Computed values

Crystal; Symmetry; Case; Functional; Remark; Surface energy σ [J m-2]
MgSe; P63/mmc; (21-30) surface; r2SCAN+rVV10; -; 0.77
orthorhombic Cs₂SnO₃; Cmcm, #63; (311)-oriented surface; DFT-r2SCAN; -; 0.40
orthorhombic TiPdPb; Fmm2, #42; (331)-oriented surface; DFT-r2SCAN; may be polar; 1.36
half-Heusler YPtSb; -; (110)-oriented surface; DFT-r2SCAN; -; 1.24